Calculated properties

| Crystal | System | Theory | Remark | Average ion-clamped dielectric constant ε_∞ |
|---|---|---|---|---|
| polar orthorhombic (Pca21) HfO2 with Sr on 3.12% of the cation sites and Ta on 6.25% of the cation sites | zero stress, one Hf29Ta2SrO64 special quasirandom structure (SQS) | DFT-LDA | not checked against measurements | 5.20 |
| tetragonal (P42/nmc) phase of HfO2 with cation-site Al on 3.12% of cation sites and anion-site H on 1.56% of anion sites | zero stress, one Hf31AlO63H special quasirandom structure (SQS) | DFT-LDA | not checked against measurements; the tetragonal cell is distorted, and is tetragonal only on average | 5.10 |
| ferroelectric orthorhombic HfO2 (space group Pca21) with 3.12% of the anion sites occupied by N and 3.12% by H | relaxed lattice, Hf32O60N2H2 simulation cell | HSE06 hybrid DFT | not checked against measurements | 4.53 |
| m-HfO2 (P21/c) with 6.25% S on the anion sublattice | relaxed lattice, Hf32O60S4 simulation cell | r2SCAN meta-GGA | not checked against measurements | 4.99 |
| tetragonal (P42/nmc) phase of ZrO2 with cation-site Sc on 3.12% of cation sites and anion-site H on 1.56% of anion sites | zero stress, one Zr31ScO63H special quasirandom structure (SQS) | r2SCAN meta-GGA | not checked against measurements | 5.08 |
| monoclinic (P21/c) Hf0.5Zr0.5O2 with La on 6.25% and Y on 6.25% of cation sites and compensating vacancies on 3.12% of O sites | zero stress, one Hf14Zr14La2Y2O62 special quasirandom structure (SQS) | HSE06 hybrid DFT | not checked against measurements | 4.30 |
| m-phase HfO2 (P21/c) containing scandium at 12.5% and molybdenum at 6.25% of all cations | zero stress, one Hf26Sc4Mo2O64 special quasirandom structure (SQS) | HSE06 hybrid DFT | not checked against measurements | 4.43 |
| polar orthorhombic (Pca21) Hf0.5Zr0.5O2 with Gd on 12.5% of the cation sites, Si on 6.25% of the cation sites and compensating vacancies on 3.12% of the O sites | stress-free, one quasi-random Hf13Zr13Gd4Si2O62 cell | DFT-LDA | not checked against measurements; a more distorted form of the stress-free polar phase is lower | 5.07 |